Calculated properties

[PBEsol on HSE06 geometries] α-Al₂O₃ [R3̄c], interstitial Cu atom, q = +2, S = 1/2, approximately C_i symmetry: net spin on all the Al atoms = 0.00 electrons, net spin on all the Cu atoms = 0.57 electrons, net spin on all the O atoms = 0.43 electrons